Calculated properties

[DFT-PBEsol] Ag-Zn-In compound AgZn4In in No. 216 (remark: doubtful): average DOS within approximately ±0.4 eV of the Fermi level = 0.354 states/eV per atom
[DFT-PBEsol] MgHf2Zr in P4mm: average DOS within approximately ±0.4 eV of the Fermi level = 0.880 states/eV per atom
[DFT-PBEsol] Rh3Al4 in R-3m, neutral H interstitial, 28-atom cell: average DOS within approximately ±0.4 eV of the Fermi level = 0.385 states/eV per atom
[DFT-r2SCAN] Ba3Pt7Cu2 in R-3m, neutral Pt-on-Cu antisite, 36-atom cell: average DOS within approximately ±0.4 eV of the Fermi level = 0.436 states/eV per atom
[DFT-r2SCAN] SbN2Te2 in No. 2: average DOS within approximately ±0.4 eV of the Fermi level = 0.359 states/eV per atom
[DFT-HSE06] Ba-Sr-Pt-Ga compound BaSrPt2Ga2 in No. 164, potassium on the barium site, substitution level 1/4: average DOS within approximately ±0.4 eV of the Fermi level = 0.523 states/eV per atom
[DFT-PBEsol] Mg4Rh8Al3Si in Pm-3m (remark: doubtful): average DOS within approximately ±0.4 eV of the Fermi level = 0.264 states/eV per atom, energy of mixing ΔE_mix (reference states: MgRh2Si and MgRh2Al, both in space group Fm-3m) = -26.23 meV/atom
[r2SCAN+D3(BJ)] Hf5Se7Te3 in No. 156, tin on the hafnium site (site 5 of 5), substitution level 1/15: average DOS within approximately ±0.4 eV of the Fermi level = 0.195 states/eV per atom